Formula	Symmetry	Case	Functional	Remark	Result
Al4 Cu5 Ni1	No. 156	Al-site Sn (Sn$_{Al}$) (site 1 of 4), doped with 8.33% tin	DFT (PBEsol)	doubtful	total magnetization of the cell 0.568 μB
CuSe2Cl	P21/c	sheet, 5 layers	rVV10	-	ionization potential (IP) 5.70 eV
Ti5 V8	No. 166	neutral missing vanadium atom (Va$_{V}$) (12-fold site), 52-atom supercell	DFT-LDA	-	average DOS within approximately ±0.4 eV of the Fermi level 1.476 states/eV per atom
Al3 B1 Ga2 N6	No. 146	Ga-site Fe (Fe$_{Ga}$) (site 2 of 2), 1/8 substitution	r2SCAN meta-GGA	-	substitutional energy 1.60 eV
Hf6 N8 Sc1	No. 225	neutral O at an interstitial site (O$_{i}$), 30-atom supercell	r2SCAN meta-GGA	-	largest atomic shift in the host crystal 0.194 Å
Ag1 Al1 Au4 Zn2	No. 166	neutral antisite Al on the Ag sublattice (Al$_{Ag}$), 32-site supercell, all Δμ = 0 relative to the elemental phases	PET-OMAD-S (machine-learned potential)	-	E$_{form}$ -0.57 eV
Cs1 Cu1 S1(100) surface	No. 63	5.3 Å thick film	r2SCAN meta-GGA	-	ionization potential (IP) 1.95 eV
Al5 Ir1 Rh4	No. 123	neutral missing Al atom (V$_{Al}$) (site 2 of 3), 40-site supercell, all Δμ = 0 relative to the elemental phases	HSE06 hybrid DFT	doubtful: it includes the strain energy of another functional's geometry	E$_{form}$ 2.61 eV
Hf3Ta2NbC6	P-1	neutral O interstitial, 24-atom cell, from the pure elements	r2SCAN+D3(BJ)-ATM	doubtful: it includes the strain energy of another functional's geometry	E$_{form}$ 1.72 eV
Al3 Hf1 Sc1 Zn1	No. 160	-	MS0	doubtful: it includes the strain energy of another functional's geometry	energy of mixing ΔE$_{mix}$ (reference states: Sc$_2$ZnAl$_3$ and Hf$_2$ZnAl$_3$, both in space group R$\bar{3}$m) 24.32 meV per atom
Cu3 La1 O4	No. 223	Cu-site Fe (Fe$_{Cu}$), 1/12 substitution	r2SCAN meta-GGA	-	unit cell dimension a 5.755 Å; average distance from the dopant site to its 4 nearest neighbors 1.899 Å; lattice volume change on a per-atom basis 0.671 %
InAl3N4	R3m	-	DFT (PBEsol)	-	calculated largest energy gap near the Fermi level 1.283 eV; calculated occupied-unoccupied gap 1.283 eV
In1 Sc2 Se1	No. 166	-	SevenNet-0 (machine-learned potential)	doubtful: it relaxed to a cell whose proportions differ from the given one's by over 8%	bulk modulus B 75 GPa
Cr1 Se8 Ta3	No. 187	neutral He at an interstitial site (He$_{i}$), 36-atom supercell	r2SCAN+rVV10	not the ground state	average DOS within approximately ±0.4 eV of the Fermi level 0.410 states/eV per atom; spin polarization near the Fermi level 15.39 %; total magnetization of the cell 8.374 μB; maximum atom-resolved spin moment 2.823 μB
rhombohedral Y$_{3}$ScO$_{6}$	R$\bar{3}$	Mn-on-Y substitution, 8.33% Mn doping	r2SCAN+rVV10	-	calculated largest energy gap near the Fermi level 1.673 eV; calculated occupied-unoccupied gap 1.673 eV
Ti4Ru3Cu	Fmmm	-	PET-OMat-S (machine-learned potential)	-	formation energy -0.55 eV per atom